Calculated properties

Sn3Sr2Na in Cmcm was studied in r2SCAN+rVV10, where its volume equals 33.3 Å³ per atom. Within HSE06 hybrid DFT, Ti2CsO3F3 in F-43m is found to have a volume of 15.2 Å³ per atom. Within r2SCAN meta-GGA, SrN6 in Ccce is found to have a volume of 15.1 Å³ per atom. Within r2SCAN meta-GGA, ZnLiI5 in P1 is found to have a volume of 39.5 Å³ per atom.